First-principles data

| Compound | Case | Method | Remark | Result |
|---|---|---|---|---|
| In-Ga-Zn oxide (amorphous, 5:1:6 metal atomic ratio) | Zn atom (bonded to 4 O; 2.59 Å from the defect) at interstitial H (charge -1; as a hydroxyl; nearest metals Zn at 2.1 Å, In at 2.4 Å, Zn at 2.5 Å, Zn at 2.6 Å and Zn at 2.9 Å) | DFT (r2SCAN) | not checked against measurements; a learned potential made the glass; the structure isn't a minimum in HSE06; it may ionize in a larger cell; metals trap two of the electrons, and in HSE06 such forms are almost never as stable as charge +1; includes a lasting rearrangement of the glass; without the cell's charged background, about 0.2 eV higher per unit of positive charge; with the core hole its sign may differ | Zn 1s XPS binding energy shift (initial-state approximation) referenced to the mean of all Zn sites in the defect-free film 0.13 eV; Zn 1s binding energy shift without final-state effects, relative to the same atom in the absence of the defect 0.25 eV |
| gaseous TiCl4(PMe3)⁻ | doublet, anion of: tetrachloro(trimethylphosphine)titanium | ωB97X-D3(BJ) | - | Hirshfeld-integrated spin density ρs on the PMe3 group 0.02 |
| amorphous form of InGaZnO4 | Ga atom (neighbours O at 1.87, 1.89, 2.05 and 2.12 Å; H at 1.56 Å; nearest metal Zn at 2.89 Å; 1.56 Å from the defect) at an O vacancy holding one H (charge -1; as H on metal; the missing O was bonded to 1 In and 3 Ga; nearest metals Ga at 2.0 Å, Ga at 2.2 Å, Ga at 2.5 Å, In at 2.5 Å and In at 2.9 Å) | HSE06 on r²SCAN geometries | such values missed their lab check; a learned potential made the glass; metals trap two of the electrons, and in HSE06 such forms are almost never as stable as charge +1 | ⁷¹Ga NMR quadrupolar coupling parameter C_Q -28.1 MHz; EFG asymmetry parameter η 0.62 |
| pristine Co(0001) | reaction [C2H5O]* + Hf(NMe2)4 → NMe2* + [C2H5O]Hf(NMe2)3 (Hf(NMe2)4 = tetrakis(dimethylamido)hafnium) at a full inhibitor layer of ethanol (bound by EtOH → C2H5O* + ½ H2; 5.4 per nm²), A = 1.47 nm² per cell | r²SCAN+rVV10 | not checked against measurements | final-state energy with products adsorbed, relative to reactants at infinite separation -0.41 eV |
| gaseous Si(SiMe3)F2 | name: difluoro(trimethylsilyl)silicon | ωB97M-V//ωB97X-D3(BJ) | - | weight of Si-centered 3p orbitals in the relaxed anion's excess-electron orbital 58 %; weight of Si-centered 3s orbitals in the relaxed anion's excess-electron orbital 19 %; weight of F-centered 2p orbitals in the relaxed anion's excess-electron orbital 9 %; weight of C-centered 2p orbitals in the relaxed anion's excess-electron orbital 5 %; proportion of the added electron's orbital lying outside the occupied shells of the free atoms at the optimized anion geometry 5 %; root-mean-square orbital radius r_rms of the excess electron (relaxed anion) 2.0 Å |
| slab model of the orthorhombic Pca21 ZrO2 (100) surface (free-standing, 2 cation layers) | uncapped clean surfaces, c-axis polar | r²SCAN+rVV10 | this method missed its lab check; the film left that phase as it relaxed, and what it became depends on the search | interlayer relaxation between cation layers 1 and 2 relative to the bulk (numbered from the surface, averaged over both faces) 1.4 % |
| gas-phase dissociative attachment (e + Ti(NH2)3 → NH2 + Ti(NH2)2⁻) | - | r²SCAN-D4//ωB97X-D3(BJ) | not checked against measurements | thermochemical onset at 0 K 3.74 eV |
| hydroxylated monoclinic HfO2(-111), with 2.3 terminal OH and 2.3 bridging OH per nm² | O atom (bonded to Ru; one of 2 alike) of intact adsorbed RuO4, coverage 0.76 per nm² | r²SCAN ΔSCF on r²SCAN+rVV10 geometries | not checked against measurements | initial-state component of the O 1s binding energy shift with respect to O bound to Ru in gaseous RuO4 -0.70 eV |
| pair of neutral H and Sr atoms in vacuum | lowest-energy spin-unrestricted solution found | scalar-relativistic r²SCAN | - | ⟨S²⟩(R = 0.05 Å) 1.25; ⟨S²⟩(R = 0.07 Å) 1.28; ⟨S²⟩(R = 0.1 Å) 0.75; ⟨S²⟩(R = 0.125 Å) 0.75; ⟨S²⟩(R = 0.15 Å) 0.75; ⟨S²⟩(R = 0.2 Å) 0.76 |
| 4H-silicon carbide | bismuth atom occupying a silicon lattice site, 4H polytype, Si(h) site, q = +1, no phonon-carrier scattering, defect concentration 1×10²⁰ cm⁻³, directionally averaged | PBEsol (partly with r²SCAN force constants) + T-matrix and Boltzmann transport | the same calculation in r2SCAN missed its lab check on dopants that give free carriers; the defect's scattering is probably a little low; from a small supercell, whose images affect the defect strongly | lattice thermal conductivity κL at 200 K 168 W m⁻¹ K⁻¹; lattice thermal conductivity κL at 400 K 104 W m⁻¹ K⁻¹; lattice thermal conductivity κL at 600 K 76.5 W m⁻¹ K⁻¹ |
| SiO2 on the polar faces of 4H-SiC | O vacancy (charge 0; 1.7 Å into the amorphous SiO2 from the interface at the C face (000-1) of 4H-SiC; nearest its centre are Si at 1.5 Å, Si at 1.5 Å and O at 2.3 Å) in a stack | PBEsol on HSE06 geometries | atoms' shifts narrowly missed their lab check; one small model of the interface | defect-induced C 1s core-level binding energy shift (initial-state approximation, single atom at 2.9 Å from the defect centre, higher-valued of 2 groups there) 0.02 eV; initial-state O 1s binding energy shift due to the defect, for a single atom 2.9 Å from the defect centre -0.12 eV; initial-state Si 2p binding energy shift due to the defect, for a single atom 3.1 Å from the defect centre -0.06 eV; initial-state C 1s binding energy shift due to the defect, for a single atom 3.4 Å from the defect centre 0.07 eV; initial-state Si 2p binding energy shift due to the defect, for a single atom 3.6 Å from the defect centre 0.07 eV; initial-state Si 2p binding energy shift due to the defect, for a single atom 3.7 Å from the defect centre 0.14 eV |
| amorphous In-Ga oxide (In:Ga = 1:2) | Ga atom (bonded to 5 O; 3.74 Å from the defect) at interstitial H (charge -1; as H on metal; nearest metals In at 1.9 Å, In at 1.9 Å, Ga at 2.7 Å, Ga at 2.8 Å and Ga at 3.3 Å) | LAK on r²SCAN geometries | such values missed their lab check; a learned potential made the glass; usually not the lowest form at this charge | ⁷¹Ga NMR quadrupolar coupling parameter C_Q -10.4 MHz |
| methylated a-SiO2 representing SiOCH, with surface densities of 2.8 nm⁻² for Si-CH3 and 1.4 nm⁻² for OH | reaction O-[C3H9Si]* + Ta(NMe2)5 → O-Ta(NMe2)4* + [C3H9Si]NMe2 (Ta(NMe2)5 = pentakis(dimethylamido)tantalum) at a full inhibitor layer of (dimethylamino)trimethylsilane (bound by SiMe3(NMe2) + H* → SiC3H9* + C2H7N; 0.7 per nm²), A = 1.45 nm² per cell | ωB97M-V//r²SCAN+rVV10 | not checked against measurements; a higher saddle may lie on the way; from a constrained structure, not a true saddle; one patch of a glass that a learned potential made; the slab may have a lower form | ΔE‡ relative to the separated reactants 1.61 eV; barrier height measured from the adsorbed state 2.54 eV |
| pristine Ru(0001) | reaction Ru(tmm)(CO)3 → Ru(tmm)(CO)2* + CO* (Ru(tmm)(CO)3 = tricarbonyl(trimethylenemethane)ruthenium) at a full inhibitor layer of butylphosphonic acid (bound by BuPO3H2 → PC4H10O3* + ½ H2; 5.7 per nm²), in-plane cell area 1.57 nm², pressure of the gas 10 Pa | transition-state theory on rev-vdW-DF2//r²SCAN+rVV10 | not checked against measurements; a structure isn't fully relaxed; a surface atom is drawn up, over an unknown barrier; from a constrained structure, not a true saddle; other bonds change too; the final products' energy is unknown; the reference layer relaxed to a lower form; with estimated vibrations | lg(r_net / s⁻¹) per site, competing pathways excluded, T = 150 °C -67.0; lg(r_net / s⁻¹) per site, competing pathways excluded, T = 250 °C -54.4; lg(r_net / s⁻¹) per site, competing pathways excluded, T = 350 °C -45.9 |
| gaseous Hf(NCO) | name: (isocyanato)hafnium | ωB97X-D3(BJ) | - | Hirshfeld charge of the hafnium atom 0.28 e; Hirshfeld charge on the isocyanato ligand -0.28 e; spin population (Hirshfeld) of the hafnium atom 0.99; Hirshfeld spin population on the isocyanato ligand 0.01 |
| the gas-phase reaction IrCl → Ir + Cl | - | a collision-limit estimate on ωB97M(2)//PBE0-D3(BJ) | not checked against measurements; spin-orbit coupling is treated only roughly | log10 of an upper bound on the high-pressure rate constant in s⁻¹ at 200 °C -22.0; log10 of an upper bound on the high-pressure rate constant in s⁻¹ at 300 °C -15.6; log10 of an upper bound on the high-pressure rate constant in s⁻¹ at 400 °C -11.0 |